Simulation summary

CoScGe (space group P-62m) by r2SCAN (remark: the magnetic order is undecided) -> magnetic moment 0.0 μ_B/atom
Cu2Ca2Br (space group P63/mmc) by r2SCAN+rVV10 -> ħω_p (largest principal component) 4.95 eV, plasma frequency spread Δωp (max − min) 4.11 eV
InLuRb2F6 (space group R-3) by r2SCAN+rVV10 -> ρ 4.87 g cm⁻³, decomposition energy (negative if stable) 105 meV/atom, cohesive energy per atom 4.71 eV/atom
rhombohedral dibismuth tritelluride (space group R-3m) by r2SCAN+rVV10 -> ρ 7.59 g cm⁻³, decomposition energy (negative if stable) -64 meV/atom, cohesive energy per atom 2.79 eV/atom; vs experiment: density = 7.815 g/cm³ (tellurobismuthite), cohesive energy = 2.34 eV per atom (heats of formation)
CeBiO6I (space group Pca21) by r2SCAN+D4 -> magnetic moment 0.0 μ_B/atom
SnYTe2Se2 (space group P4/nmm) by r2SCAN+rVV10 -> computed VBM–CBM gap 0.0 eV
HgNaPO4 (space group Cmcm) by HSE06 -> computed VBM–CBM gap 3.3 eV
YBrF2 (space group R-3m) by r2SCAN+rVV10 -> atomic volume 17 Å3/atom